A (100) slab of tetragonal HfZrTa<sub>2</sub>Si<sub>2</sub> in I4mm, #107 (t<sub>film</sub> = 5.7 Å) was studied in r2SCAN+SOC (remark: doubtful: it includes the strain energy of another functional's geometry), where its surface energy equals 2.58 J/m2.

A (10-10) slab of rhombohedral Sc<sub>2</sub>Au<sub>4</sub>ZnGa in R-3m, #166 (t<sub>film</sub> = 6.6 Å) was studied in BEEF-vdW, where its density of states within about 0.2 eV of the Fermi level equals 0.626 states/eV per atom.

Within r2SCAN meta-GGA, Mg3S2Te in Cm is found to have a volume of 25.9 Å³/atom.

Within PET-MAD-S 1.6 (machine-learned potential), triclinic Pd<sub>2</sub>Si<sub>5</sub>GeP<sub>4</sub> in P1, #1 is found to have a shear modulus (Hill average) of 61.15 GPa, a Young's modulus (Hill average) of 153.3 GPa, a highest zone-centre vibration of the computed cell of 480.1 cm⁻¹, an energy of mixing from PdSi3P2 and PdGe3P2 in the P1 structure of 10.98 meV/atom, a Poisson's ratio (Hill average) of 0.254 and a longitudinal speed of sound in a polycrystal of 6.515 km/s.

A Mn<sub>Rh</sub> center in rhombohedral Rh<sub>3</sub>Bi<sub>2</sub>S<sub>2</sub> in R-3m, #166 (1-in-12 replacement) was studied in HSEsol (remark: doubtful), where its net spin moment of the cell equals 6.305 μB.

Within HSE06 hybrid DFT, hexagonal Zr<sub>3</sub>SnTe<sub>8</sub> in P6<sub>3</sub>mc, #186 is found to have a density of states within about 0.4 eV of the Fermi level of 0.246 states/eV per atom.

A V<sub>Sr</sub><sup>0</sup> center (3-fold site) in hexagonal Sr<sub>2</sub>Zn<sub>2</sub>Sb<sub>2</sub>O in P6<sub>3</sub>/mmc, #194 (supercell of 42 atoms) was studied in HSE06 hybrid DFT (remark: doubtful: a hybrid seldom loses a moment, so this one has probably kept a false state from its start), where its calculated widest gap near the Fermi level equals 1.022 eV, its calculated gap between filled and empty levels equals 0.000 eV, its net spin moment of the cell equals 0.000 μB and its largest spin moment on one atom equals 0.000 μB.

Within rev-vdW-DF2, the (10-10) surface of RhPdO2 in R-3m (5.2 Å film) is found to have a work function of 5.33 eV.

Within r2SCAN+D3(BJ), an ultrathin sheet of monoclinic Sb<sub>2</sub>Te<sub>5</sub> in C2/m, #12 (1 monolayer) is found to have an energy of formation of 0.10 eV/atom.

hexagonal W<sub>2</sub>Cr<sub>2</sub>CN<sub>3</sub> in P-6m2, #187 was studied in HSE06 hybrid DFT, where its bulk modulus equals 389 GPa.

A Pb<sub>Ta</sub> center in 1T-TaS<sub>2</sub> in P-3m1, #164 (x_Pb = 11.1%) was studied in rVV10 (remark: doubtful: the cells may differ in a second way, such as a distortion that only some of them made, so their differences needn't come from the stated change), where its density of states within about 0.4 eV of the Fermi level equals 0.411 states/eV per atom.

Within AM05, an Al<sub>Ni</sub> center in rhombohedral Ni<sub>3</sub>C (x_Al = 16.7%) is found to have a density of states within about 0.4 eV of the Fermi level of 0.392 states/eV per atom.